First-principles data

crystal; case; theory; remark; 0 K thermochemical limit for the reaction [eV]
electron-induced loss of a singly charged fluorine cation from gas-phase PbOF leaving neutral PbO and 2 free electrons; -; B2GP-PLYP-D3(BJ)//ωB97X-D3(BJ); not checked against measurements; 19.88
gas-phase dissociative ionization e⁻ + nacnac → CH3NC(CH3)CHC(CH3)NCH2 + H⁺ + 2 e⁻; parent molecule: the neutral radical of the N,N'-dimethyl-2,4-pentanediiminato ligand; PBE0-D3(BJ)//ωB97X-D3(BJ); not checked against measurements; 15.84
gas-phase ion-pair formation e⁻ + Zn(OiPr) → Zn⁺ + OiPr⁻ + e⁻; -; r2SCAN-D4//ωB97X-D3(BJ); not checked against measurements; 9.11
gas-phase negative ion formation via e⁻ + NHCl2 → NCl2 + H⁻; -; CCSD(T)//ωB97X-D3(BJ); not checked against measurements; 2.65
the gas-phase ion-pair formation e⁻ + Ni(dmap) → Ni⁻ + dmap⁺ (rearranged) + e⁻; dmap: 1-dimethylamino-2-propoxo; B2GP-PLYP-D3(BJ)//ωB97X-D3(BJ); "not checked against measurements; the double hybrid and the other functionals disagree; spin-contaminated; an electronic state is unsure"; 6.44
gas-phase ion-pair formation e⁻ + WOF4(NHMe2) → WF4(NHMe2)⁺ + O⁻ + e⁻; -; B2GP-PLYP-D3(BJ)//ωB97X-D3(BJ); not checked against measurements; 13.22
the gas-phase dissociative ionization e⁻ + AsH2(iPr) → AsH(iPr) + H⁺ + 2 e⁻; -; ωB97M-V//ωB97X-D3(BJ); not checked against measurements; 16.52
dissociative electron ionisation of an isolated SiFCl2 molecule into SiFCl⁺, atomic chlorine and 2 outgoing electrons; -; CCSD(T)//ωB97X-D3(BJ); not checked against measurements; 12.81
gas-phase ion-pair formation e⁻ + AlBr3(PMe3) → AlBr2(PMe3)⁺ + Br⁻ + e⁻; -; ωB97M-V//ωB97X-D3(BJ); not checked against measurements; 6.87
electron-induced loss of a singly charged bromine cation from gas-phase AsClBr leaving neutral AsCl and 2 free electrons; -; ωB97M-V//ωB97X-D3(BJ); not checked against measurements; 14.25
dissociative ionization of gaseous Ti(SiH3)Cl3 to TiCl3⁺ + SiH3 + 2e⁻ by electron impact; -; B2GP-PLYP-D3(BJ)//ωB97X-D3(BJ); not checked against measurements; 10.61
gas-phase dissociative ionization e⁻ + GaH(OEt) → Ga(OEt)⁺ + H + 2 e⁻; -; CCSD(T)//ωB97X-D3(BJ); not checked against measurements; 10.06
electron-induced loss of a singly charged oxygen cation from gas-phase PdOCl leaving neutral PdCl and 2 free electrons; -; ωB97M-V//ωB97X-D3(BJ); not checked against measurements; 15.99
dissociative ionization of gaseous CHF2CF2CHF2 to CHF2CF2⁺ + CHF2 + 2e⁻ by electron impact; parent molecule: 1,1,2,2,3,3-hexafluoropropane; PBE0-D3(BJ)//ωB97X-D3(BJ); -; 12.65
gas-phase dissociative ionization e⁻ + GaMe(OMe)2 → Ga(OMe)2⁺ + CH3 + 2 e⁻; -; B2GP-PLYP-D3(BJ)//ωB97X-D3(BJ); not checked against measurements; 10.50
the gas-phase ion-pair formation e⁻ + SiH3(nPr) → SiH2(nPr)⁺ + H⁻ + e⁻; -; B2GP-PLYP-D3(BJ)//ωB97X-D3(BJ); not checked against measurements; 10.24